r2SCAN predicts that a S dopant on a P site adjacent to a Zn dopant on a Ga site in gallium monophosphide (q = 0) (remark: such values missed their lab check, which had only other elements; one k-point can split like atoms by about 0.3 eV) has an initial-state P 2p core-level shift (CLS) in binding energy vs. pristine bulk, mean over 3 atoms 2.9 Å from the defect centre of -0.34 eV, an initial-state Ga 2p core-level shift (CLS) in binding energy vs. pristine bulk, mean over 3 atoms 3.0 Å from the defect centre of 0.47 eV, an initial-state P 2p core-level shift (CLS) in binding energy vs. pristine bulk, mean over 2 atoms 4.0 Å from the defect centre of 0.08 eV, an initial-state Ga 2p core-level shift (CLS) in binding energy vs. pristine bulk, mean over 3 atoms 4.8 Å from the defect centre of -0.11 eV and an initial-state P 2p core-level shift (CLS) in binding energy vs. pristine bulk, mean over 3 atoms 4.9 Å from the defect centre of 0.11 eV.